[rev-vdW-DF2] α-cristobalite SiO2(101) with 4.9 single silanols per nm², band of the O-H stretch of weakly hydrogen-bonded OH bonded to Si (3 modes per cell) at the reacting site after the step O-SiMe3* + WF6 → O-WF5* + SiMe3F (earlier: SiMe3(NMe2) binds at O-H and loses NMe2 as HNMe2), 1.6 nm² cell (remark: the product may have lower forms): d_avg of the bonds involved in the stretching mode = 0.976 Å